First-principles data

Crystal & Symmetry & System & Method & Remark & Result \\
\hline
magnesia & - & B_Mg center, charge -1, atom: O with 1 B at 1.36 Å and 5 Mg at 2.20 to 2.23 Å, 1.4 Å from the defect & r²SCAN ΔSCF & such values missed their lab check & O 1s XPS chemical shift relative to the defect-free host 1.82 eV; O 1s BE shift due to initial-state effects, relative to the perfect lattice 1.89 eV; final-state contribution to the O 1s core-level shift relative to the perfect crystal -0.07 eV \\
bare Cu(111) & - & ordered monolayer of the thiol C6H6S (R-SH → RS* + ½ H2, R = phenyl), 5.21 molecules per nm², 2 per cell & BEEF-vdW on rev-vdW-DF2 geometries & this kind of calculation missed its lab check; without the metal adatoms that real thiolates bind; such changes were mostly too negative & work function difference (coated minus uncoated) -1.41 eV \\
amorphous In-Ga-Zn oxide (In:Ga:Zn = 4:2:3) & - & O atom (bonded to 2 In, 1 Ga and 1 Zn at 1.98 to 2.21 Å), defect-free, quenched sample 4 & r2SCAN & such values missed their lab check; a learned potential made the glass & ¹⁷O QCC (C_Q) 1.84 MHz; EFG asymmetry parameter η 0.25 \\
aluminum-doped tetragonal HfO₂ (space group P42/nmc) with Al on 6.25% of its cation sites and compensating vacancies on 1.56% of its O sites & - & coherent with the (111) plane of the polar phase at -1% biaxial strain, in its own most stable orientation, one SQS supercell (Hf₃₀Al₂O₆₃) & LDA & the same calculation in r2SCAN+rVV10 missed its lab check; the tetragonal cell is distorted, and is tetragonal only on average & one third of the trace of the static dielectric tensor at fixed strain 26.9; out-of-plane static permittivity at fixed strain, fourfold axis about 55° from the film normal 28.8; smallest eigenvalue of the static ε_r tensor at zero strain change 20.3; intermediate principal static dielectric constant at constant strain 26.6; maximum principal static dielectric constant, strain-clamped 33.8 \\
Ge:Ga (Fd-3m, [Ga] = 3.4×10²⁰ cm⁻³, 0.781% of Ge sites) & - & periodic charge-neutral doping, pristine r2SCAN lattice constants, SOC not included, using the L-valley conduction band edge & r2SCAN & the same calculation in HSE06 missed its lab check & absorption-edge blueshift for the pristine host with as many holes and a uniform compensating background 0.425 eV; optical effective mass of the undoped host with the same number of holes in a jellium background 0.267 m₀; unscreened intraband plasma energy ħω_p of the undoped host cell charged with an equal number of holes in jellium 1.33 eV \\
pristine ruthenium (0001) substrate & - & F atom (bonded to 3 Ru of the surface; one of 2 alike) of reacted F2 (split into 2 × F (on Ru)), at a coverage of 0.99/nm² & RPBE ΔSCF on r²SCAN+rVV10 geometries & not checked against measurements; other products may be lower & F 1s core-level shift vs. F-bonded F in gaseous F₂ (adsorbate-free surface work function added to the binding energy) -8.62 eV \\
glassy In₂O₃ & - & O atom (bonded to 3 In; 3.72 Å from the defect) at interstitial H (charge -1; as a hydroxyl; nearest metals In at 2.9 Å, In at 2.9 Å, In at 2.9 Å, In at 3.0 Å and In at 3.0 Å) & r2SCAN & such values missed their lab check; a learned potential made the glass; it may ionize in a larger cell; metals trap two of the electrons, and in HSE06 such forms are almost never as stable as charge +1; includes a lasting rearrangement of the glass & ¹⁷O QCC (C_Q) 5.84 MHz; EFG asymmetry parameter η 0.28 \\
Sb adatom on freestanding monolayer β-antimonene & - & - & r²SCAN+rVV10 & - & charge state with the lowest formation energy at midgap E_F 0.00 e \\
SiO₂(0001) (α-quartz) with a surface hydroxyl density of 9.7 nm⁻² in the form of geminal silanols & - & etch step (*O)SiF3 + HF(g) → *OH + SiF4(g) (HF breaking the last Si-O back bond, with a neighbouring group of the surface as the proton's relay; once the site has reacted with 1 HF), 1.44 nm² surface cell & transition-state theory on rev-vdW-DF2//r²SCAN+rVV10 & r2SCAN+rVV10 missed its lab check on barriers; a higher saddle may lie on the way & log10 of the pseudo-first-order rate constant in s⁻¹ per free site, from the gas at 1 Torr and 25 °C -7.5; log10 of the pseudo-first-order rate constant in s⁻¹ per free site, from the gas at 1 Torr and 250 °C -3.8; log10 of the pseudo-first-order rate constant in s⁻¹ per free site, from the gas at 1 Torr and 600 °C -1.8; log10(k/s⁻¹) from the adsorbed state at 25 °C -5.9; log10(k/s⁻¹) from the adsorbed state at 250 °C 1.5; log10(k/s⁻¹) from the adsorbed state at 600 °C 5.5 \\
Ta on W's site beside a vacancy of S in free-standing monolayer 2H-WS2 & - & - & rev-vdW-DF2 & - & charge state with the lowest formation energy at midgap E_F -1 e \\
Sr-substituted m-phase Hf₀.₅Zr₀.₅O₂ (P21/c) with a Sr cation fraction of 6.25% and a compensating O-vacancy fraction of 3.12% & - & no applied stress, one SQS realization with cell contents Hf₁₅Zr₁₅Sr₂O₆₂ & r2SCAN & - & one third of the trace of the static dielectric tensor at fixed strain 19.1; smallest eigenvalue of the static ε_r tensor at zero strain change 16.0; intermediate principal static dielectric constant at constant strain 20.3; maximum principal static dielectric constant, strain-clamped 20.9 \\
unimolecular decomposition RhFCl₂⁻ → F⁻ + RhCl₂ in vacuum & - & - & ωB97M-V//ωB97X-D3(BJ) & not checked against measurements; a ground state's spin is unsure & D(0 K) 3.40 eV \\
W on Zr's site in free-standing monolayer 1T-ZrS2 & - & - & rev-vdW-DF2 & a lower bound, as the guest's own compounds aren't counted; not checked against measurements & defect formation energy in the neutral charge state, Zr-rich limit, bulk bcc W as the W reservoir 4.19 eV; defect formation energy in the neutral charge state, S-rich limit, bulk bcc W as the W reservoir -0.50 eV \\
freestanding (001)-oriented film of θ-phase Al₂O₃ (C2/m, 3 cation layers thick) & - & hkl relative to a 11.8 Å × 2.9 Å × 5.6 Å cell, unpassivated & r²SCAN+rVV10 & not checked against measurements & mean bond distance from O to its 2 nearest-neighbor cations at the surface where the vacuum level is higher 1.71 angstrom; average Bader charge of O bonded to 2 cations at the surface with the higher vacuum level -1.61 e; mean bond distance from O to its 3 nearest-neighbor cations at the surface where the vacuum level is higher 1.80 angstrom; average Bader charge of O bonded to 3 cations at the surface with the higher vacuum level -1.68 e \\
amorphous InGaZnO4 (cooled at 3 K/ps) & - & Ga atom (bonded to 4 O at 1.82 to 1.86 Å), defect-free, quenched sample 5 & r²SCAN with semicore states & such values missed their lab check; a learned potential made the glass & nuclear quadrupole coupling constant C_Q of ⁷¹Ga 6.4 MHz \\
gaseous SnCl3(NH2)⁻ & - & doublet, anion of: amidotrichlorotin & ωB97X-D3(BJ) & - & Sn partial atomic charge (Hirshfeld) 0.35 e; least positive chlorine partial atomic charge (Hirshfeld) -0.38 e; highest net charge on an individual chlorine atom from Hirshfeld population analysis -0.34 e; Hirshfeld charge of the amido ligand -0.24 e; Hirshfeld spin population on the Sn atom 0.50; lowest Hirshfeld spin population (N_α − N_β) on one Cl atom 0.08 \\
Hf-O bond breaking by NH₃(aq) in HfO₂ modeled as a Hf(OH)₃-OHf(OH)₃ cluster & - & pathway with the entering group first bound to the metal, at 1 M etchant with 3 more explicit waters & ωB97M-V/SMD//B3LYP-D4 & this method missed its lab check; the metal has fewer neighbors than in many solids, so may react far more easily than its film; the metal may hold too few waters; ωB97M-V's barriers on metals are below measured ones; forms with a further bridge, which can be much lower, were left out & gas-phase electronic energy component of the Gibbs free energy of activation at 25 °C 85.6 kJ mol⁻¹; implicit-solvent correction to the activation free energy at 25 °C -22.8 kJ mol⁻¹; zero-point energy contribution to the Gibbs free energy of activation at 25 °C 2.5 kJ mol⁻¹; thermal enthalpy term in the activation free energy at 25 °C -3.1 kJ mol⁻¹; entropic contribution (−TΔS‡) to the Gibbs free energy of activation at 25 °C 5.9 kJ mol⁻¹ \\
gallium(III) nitride & - & Alᵢ center & HSE06 & this charge state isn't settled & nearest-neighbour Al–N distance, charge state +3 1.89 angstrom; nearest-neighbour Al–N distance, charge state +1 1.91 angstrom \\
Si2Cl6(ads) → SiCl2SiCl3(ads) + Cl(ads) on Ni-terminated δ-Ni2Si(100) (axes b < a < c) & - & - & harmonic transition-state theory on rev-vdW-DF2 & this method missed its lab check on barriers; a pose with a barely broken bond is lower; the saddle is mainly another motion than the bond's breaking & log10 k_b (s⁻¹ per site, unit coverages) at 300 °C -4.1 \\
Al₀.₂₅Ga₀.₇₅N coherently grown on (0001)-oriented GaN & - & interstitial H (charge +1; 5.4 Å into the Al0.25Ga0.75N from the interface at the Ga face (0001) of GaN; nearest its centre are H at 0.0 Å, N at 1.0 Å and Ga at 1.9 Å) in a stack & PBEsol on HSE06 geometries & atoms' shifts narrowly missed their lab check; one small model of the interface; the alloy is an ordered stand-in & N 1s ΔBE due to the defect (initial state, single atom, r = 3.2 Å from the defect centre) 0.31 eV; average initial-state N 1s BE shift due to the defect for 5 atoms 3.3 Å from its center 0.31 eV; average initial-state Ga 2p BE shift due to the defect for 2 atoms 3.4 Å from its center 0.34 eV \\
a shorted capacitor of polar (Pca21) Hf0.5Zr0.5O2 (001) between Co-ended CoSi2(001) electrodes & - & 8 cation planes thick, ordered alloy, fluorite-type CoSi2 strained to fit the film, abrupt single-domain model, polarization counted from cubic fluorite, polarized from bottom to top, with one O vacancy in the outermost layer at the bottom interface, one per 53 Å², neutral cell, planes counted from the interface that the polarization points away from & r²SCAN+rVV10 & not checked against measurements; the electrode is strained by up to 5.1% & mean QTAIM charge of the cations in cation plane 1 2.53 e; mean QTAIM charge of the cations in cation plane 2 2.66 e; mean QTAIM charge of the cations in cation plane 3 2.67 e; mean QTAIM charge of the cations in cation plane 4 2.67 e; mean QTAIM charge of the cations in cation plane 5 2.67 e; mean QTAIM charge of the cations in cation plane 6 2.67 e \\
borophosphosilicate glass with three B and two P to 14 Si (modelled as Si28B6P4O75) & - & reaction P-O + HF → P-F + H-O of one molecule with one P-O bond, at one 1.56 Å bond picked as typical, with the attacked P bonded to 4 O, and the leaving O to 1 P and 1 Si at an angle of 134° to the bond, before the molecule comes & r²SCAN+rVV10 & the glass is a bond-switching model & Bader charge on the attacked P atom 3.76 e; net Bader charge on the departing O -1.60 e \\
pristine aluminum (111) substrate & - & surface Al atom (bonded to 6 Al, and to F of the adsorbate; 0.3 Å above the adsorbate-free surface's top heavy atom; one of 2 alike) beside reacted WF6 (split into F5W (on Al) and F (on Al)), at a coverage of 0.91/nm² & RPBE ΔSCF on r²SCAN+rVV10 geometries & its lab check passed, but had no case like this; other products may be lower & Al 2p3/2 BE (vs. E_F, one-point calibration to experiment) 73.18 eV; ΔE_B(Al 2p3/2) relative to the substrate line 0.54 eV \\
gallium(III) arsenide & F-43m, #216 & antiphase boundary with (112) as its boundary plane, after in-plane rigid-body translation from the ideal structure, average of two inequivalent boundaries & PBEsol on r²SCAN geometries & not checked against measurements; the two boundaries charge each other, so it depends on their spacing & fault energy per unit area 591 mJ/m² \\